Calculated properties

Ga4TeSe2S (P2/m); PET-OMat-S+D3(BJ) (machine-learned potential); lowest zone-centre optic mode frequency (negative when imaginary) 15.84 1/cm